First-principles data

As measured, CdSnP2 (I-42d) has a band gap of 1.17 eV (chalcopyrite, 298 K, direct). Within DD-RSH-CAM with spin-orbit coupling, chalcopyrite CdSnP2 in I-42d is found to have a calculated bandgap of 1.16 eV.